Calculated properties

- cubic Sc₂O₃, substitutional Nb impurity at the Sc site (Nb_Sc), site 8a, first coordination shell 6 × O, average site–O distance 2.12 Å: HSE dNN(Nb–O) at q = +2 1.99 Å, off-center displacement of Nb (charge state +2) 0.00 Å, dNN(Nb–O) at q = 0 2.13 Å, off-center displacement of Nb (charge state 0) 0.00 Å, dNN(Nb–O) at q = -1 2.24 Å, off-center displacement of Nb (charge state -1) 0.01 Å
- rhombohedral YOF [R3̄m], substitutional Nb impurity at the Y site (Nb_Y): r²SCAN dNN(Nb–O) at q = +2 1.89 Å, off-center displacement of Nb (charge state +2) 0.19 Å